Calculated properties

At the MACE-MPA-0 (machine-learned potential) level, SrCa3Pd4P4 (space group Pmm2) shows a G_H of 33.59 GPa, a polycrystalline Young's modulus (Hill) of 87.68 GPa, a highest Γ-point phonon frequency of the simulation cell of 289.2 cm-1, a ν_H of 0.305, a v_L (polycrystal) of 4.840 km s⁻¹ and a S-wave velocity of the polycrystalline material of 2.562 km s⁻¹.

According to PET-OMAD-S (machine-learned potential), Y3CuAl3Si2 (space group P-62m, hexagonal) has a G_H of 54.86 GPa, a polycrystalline Young's modulus (Hill) of 136.0 GPa, an elastic constant C11 of 140.6 GPa, an elastic constant C12 of 59.81 GPa, an elastic constant C13 of 56.40 GPa and an elastic constant C33 of 158.6 GPa.

At the DFT-HSE06 level, WMn2Si (space group Cmmm) shows a G_H of 186.4 GPa, a polycrystalline Young's modulus (Hill) of 462.9 GPa, an elastic constant C11 of 521.0 GPa, an elastic constant C12 of 197.3 GPa, an elastic constant C13 of 168.5 GPa and an elastic constant C33 of 577.7 GPa.

According to DFT-r2SCAN, Hf2ZrFe6Al3 (space group Immm, orthorhombic) (remark: doubtful) has a G_H of 47.09 GPa, a polycrystalline Young's modulus (Hill) of 124.0 GPa, a highest Γ-point phonon frequency of the simulation cell of 303.4 cm-1, a ν_H of 0.316, a v_L (polycrystal) of 4.639 km s⁻¹ and a S-wave velocity of the polycrystalline material of 2.404 km s⁻¹.

According to MACE-MPA-0 (machine-learned potential), VCr2Fe6 (space group Immm, orthorhombic) has a G_H of 81.45 GPa, a polycrystalline Young's modulus (Hill) of 211.4 GPa, a highest Γ-point phonon frequency of the simulation cell of 252.3 cm-1, a ν_H of 0.298, a v_L (polycrystal) of 6.103 km s⁻¹ and a S-wave velocity of the polycrystalline material of 3.274 km s⁻¹.

According to SevenNet-l3i5 (machine-learned potential), ordered Ba0.25Ca0.75Rh2In (space group R-3m, rhombohedral) has a G_H of 17.95 GPa, a polycrystalline Young's modulus (Hill) of 48.23 GPa, an elastic constant C11 of 121.7 GPa, an elastic constant C12 of 88.22 GPa, an elastic constant C13 of 11.62 GPa and an elastic constant C33 of 61.21 GPa.

At the MACE-MPA-0 (machine-learned potential) level, Mg2RhAu (space group P4/mmm) shows a G_H of 38.98 GPa, a polycrystalline Young's modulus (Hill) of 101.8 GPa, an elastic constant C11 of 115.9 GPa, an elastic constant C12 of 73.85 GPa, an elastic constant C13 of 72.52 GPa and an elastic constant C33 of 118.8 GPa.

According to DFT-PBEsol, FrZnAs (space group P-6m2) has a G_H of 20.76 GPa, a polycrystalline Young's modulus (Hill) of 51.52 GPa, an elastic constant C11 of 82.81 GPa, an elastic constant C12 of 27.21 GPa, an elastic constant C13 of 9.11 GPa and an elastic constant C33 of 53.90 GPa.

According to PET-OMAD-S (machine-learned potential), Cu5AgAl9 (space group C2, monoclinic) has a G_H of 38.81 GPa, a polycrystalline Young's modulus (Hill) of 103.1 GPa, a highest Γ-point phonon frequency of the simulation cell of 329.9 cm-1, an Ag2Al3–Cu2Al3 mixing energy (Immm endmembers as reference) of 9.745 meV per atom, a ν_H of 0.328 and a v_L (polycrystal) of 5.403 km s⁻¹.

At the PET-OMAD-S (machine-learned potential) level, MgHfSn2 (space group R-3m) shows a G_H of 37.51 GPa, a polycrystalline Young's modulus (Hill) of 96.48 GPa, an elastic constant C11 of 122.4 GPa, an elastic constant C12 of 56.08 GPa, an elastic constant C13 of 41.33 GPa and an elastic constant C33 of 155.3 GPa.

At the PET-OMat-S (machine-learned potential) level, MnNiSe3 (space group R-3, rhombohedral) shows a G_H of 31.54 GPa, a polycrystalline Young's modulus (Hill) of 82.53 GPa, an elastic constant C11 of 118.5 GPa, an elastic constant C12 of 46.90 GPa, an elastic constant C13 of 55.42 GPa and an elastic constant C33 of 95.01 GPa.

According to PET-OMAD-S (machine-learned potential), Y2Ru4BCP2 (space group C2/m) has a G_H of 75.53 GPa, a polycrystalline Young's modulus (Hill) of 200.4 GPa, a highest Γ-point phonon frequency of the simulation cell of 870.1 cm-1, an YRu2CP–YRu2BP mixing energy (Cmcm endmembers as reference) of -0.604 meV per atom, a ν_H of 0.326 and a v_L (polycrystal) of 6.181 km s⁻¹.